First-principles data

## hydroxylated α-cristobalite SiO2(101) with 4.9 single silanols per nm², reaction O-AlMe(OiPr)* + OH → O-Al(OH)(OiPr)* + Me (ligand's substitution by a radical; following O-H* + AlMe2(OiPr) → O-AlMe(OiPr)* + CH4; the grafted Al is bonded to one O and one OH of the surface), 1.63 nm² cell
r²SCAN+rVV10 results
remark: not checked against measurements; an electron probably moves on adsorption; the surface has already gained unpaired spins
adsorption energy before reaction (negative if bound): -1.85 eV